Simulation summary

MACE-MPA-0+D3(BJ) (machine-learned potential) predicts that Li9NSe3 [Pm-3m] has a longitudinal speed of sound in a polycrystal of 6.012 km/s, a transverse speed of sound in a polycrystal of 3.706 km/s and an elastic Debye temperature of 516.3 K.
SevenNet-l3i5 (machine-learned potential) predicts that double perovskite barium zinc tungstate has a longitudinal speed of sound in a polycrystal of 4.983 km/s, a transverse speed of sound in a polycrystal of 2.463 km/s and an elastic Debye temperature of 340.9 K.
When AlSb (F-43m) is measured, the longitudinal speed of sound is 4.91 km/s, the transverse speed of sound is 2.84 km/s and the Debye temperature is 292 K. PBEsol gives AlSb [Cmcm] a longitudinal speed of sound in a polycrystal of 4.254 km/s, a transverse speed of sound in a polycrystal of 2.363 km/s and an elastic Debye temperature of 275.9 K.
PET-OMat-S (machine-learned potential) gives AlPtSr [P213] a longitudinal speed of sound in a polycrystal of 3.432 km/s, a transverse speed of sound in a polycrystal of 1.506 km/s and an elastic Debye temperature of 171.6 K.
PBEsol predicts that Ta2Nb2Ru5Co [P-1] (remark: doubtful: it relaxed to a cell whose proportions differ from the given one's by over 8%) has a longitudinal speed of sound in a polycrystal of 5.690 km/s, a transverse speed of sound in a polycrystal of 2.864 km/s and an elastic Debye temperature of 389.6 K.
SevenNet-l3i5 (machine-learned potential) predicts that Ba2AlNbO6 (barium aluminum niobate) [Fm-3m] has a longitudinal speed of sound in a polycrystal of 6.671 km/s, a transverse speed of sound in a polycrystal of 3.741 km/s and an elastic Debye temperature of 525.2 K.
PBEsol gives CuPt4U [F-43m] a longitudinal speed of sound in a polycrystal of 4.505 km/s, a transverse speed of sound in a polycrystal of 2.387 km/s and an elastic Debye temperature of 310.4 K.
SevenNet-0 (machine-learned potential) gives Cu7Sn [Fm-3m] a longitudinal speed of sound in a polycrystal of 4.176 km/s, a transverse speed of sound in a polycrystal of 1.837 km/s and an elastic Debye temperature of 261.0 K.